First-principles data

When TiAl [P-6m2] is calculated with DFT-PBEsol, the unit cell dimension a is 2.846 angstrom, the lattice constant c is 4.617 angstrom, the density ρ is 3.838 g/cm^3, the average nearest-neighbor distance is 2.833 angstrom, the shortest center-to-vertex distance in the Ti coordination polyhedron is 2.833 angstrom and the first-shell Ti bond distance (max.) is 2.846 angstrom. When TiAl (γ, L1_0, P4/mmm) is measured, the density is 3.837 g/cm³.